First-principles data

SevenNet-l3i5+D3(BJ) (machine-learned potential) run on trigonal BiTeF (P3m1, trigonal) finished: lowest optical phonon at the zone centre (negative if imaginary) = 101.4 cm⁻¹
PBEsol run on tetragonal lanthanum orthotantalate (I4_1/amd, tetragonal) finished: lowest optical phonon at the zone centre (negative if imaginary) = 78.09 cm⁻¹, mean lattice thermal conductivity at 300 K = 5.108 W/(m K), lattice thermal conductivity across the c axis at 300 K = 4.414 W/(m K), lattice thermal conductivity along the c axis at 300 K = 6.496 W/(m K), mean lattice thermal conductivity at 300 K with a single isotope of each element = 5.110 W/(m K)
PBEsol run on rhombohedral Mg2CdZn2O5 (R3m, rhombohedral) finished: lowest optical phonon at the zone centre (negative if imaginary) = 43.44 cm⁻¹
r2SCAN run on tetragonal FeCo2AlC (P4/mmm, tetragonal), -2% biaxial strain in the (100) plane finished: lowest optical phonon at the zone centre (negative if imaginary) = 129.3 cm⁻¹
PBEsol run on tetragonal ordered MgS0.8Te0.2 (I-4m2, tetragonal), +0.75% biaxial strain in the (001) plane finished: lowest optical phonon at the zone centre (negative if imaginary) = 48.84 cm⁻¹
PBEsol run on monoclinic InAl3N3As (Pm, monoclinic), at 4 GPa finished: lowest optical phonon at the zone centre (negative if imaginary) = 73.62 cm⁻¹
PET-MAD-S 1.6 (machine-learned potential) run on orthorhombic CoIrGe2 (Pmn2_1, orthorhombic), +1% uniaxial strain along [010] finished: lowest optical phonon at the zone centre (negative if imaginary) = 89.52 cm⁻¹
SevenNet-l3i5 (machine-learned potential) run on monoclinic Li2SiTe3 (Cc, monoclinic) finished: lowest optical phonon at the zone centre (negative if imaginary) = 33.33 cm⁻¹